DFT results

| Crystal | Symmetry | System | Method | Remark | Magnetic moment [μB per atom] |
|---|---|---|---|---|---|
| Fe<sub>2</sub>PdNi<sub>6</sub> | C2/m, no. 12 | - | DFT-PBEsol | - | 1.06 |
| (0001)-oriented Fe<sub>2</sub>Co<sub>3</sub> surface | R-3m, no. 166 | 12.1-Å-thick slab | DFT (LDA) | - | 2.05 |
| (11-20)-oriented CoNiCu<sub>4</sub> surface | P3m1, no. 156 | 3.7-Å-thick slab | DFT (r2SCAN) | - | 0.45 |
| (10-10)-oriented AgMnSe<sub>2</sub> surface | P-3m1, no. 164 | 9.8-Å-thick slab | hybrid DFT (HSE06) | - | 1.00 |
| (001)-oriented Mn<sub>2</sub>CuAs<sub>2</sub>O<sub>8</sub> surface | P-1, no. 2 | 12.3-Å-thick slab | HSE12 | - | 0.85 |
| (10-10)-oriented BaMnP<sub>2</sub>Se<sub>8</sub> surface | P-3, no. 147 | 15.8-Å-thick slab | HISS | - | 0.25 |
| NiAlS<sub>2</sub> | I-42d, no. 122 | - | DFT-PBEsol | - | 0.25 |
| GdCu4Ga | F-43m | - | BEEF-vdW | - | 1.17 |
| VRuO3 | P-1 | - | DFT-PBEsol | - | 0.19 |
| La2NiTiO6 | P21/c | (010) surface, 11.1 Å film | DFT-PBEsol | - | 0.20 |
| (001)-oriented Mn<sub>3</sub>Si surface | Pmmn, no. 59 | 8.5-Å-thick slab | DFT-PBEsol | doubtful | 0.57 |
| NaCrF6 | Fm-3m | (001) surface, 4.1 Å film | r2SCAN+rVV10 | - | 0.12 |
| MoInO<sub>4</sub> | Cmmm, no. 65 | - | DFT (r2SCAN) | - | 0.17 |
| MnB4 | Pnnm | - | hybrid DFT (HSE06) | - | 0.15 |
| Fe<sub>2</sub>CuAl<sub>3</sub> | - | (110)-oriented slab, ≈8 Å thick, Cu → Ag substitution at the outermost Cu sites | DFT (r2SCAN) | - | 0.75 |
| Sr<sub>3</sub>Fe<sub>2</sub>PbO<sub>9</sub> | P-3m1, no. 164 | - | DFT-PBEsol | - | 0.44 |